Calculations on RbTcF₄ (C2/c) with PBE0 yield a largest atom-resolved magnetic moment of 2.26 μ_B, a magnetic polarization J of 0.00 T and a min(E_non-FM) − E_FM of -14 meV per magnetic atom.
With DFT-r2SCAN, we obtain for LiCuFe₄O₈ (R3m) a largest atom-resolved magnetic moment of 3.85 μ_B, a magnetic polarization J of 0.97 T, a magnitude of the spin polarization at the Fermi level of 19 % and a min(E_non-FM) − E_FM of -183 meV per magnetic atom.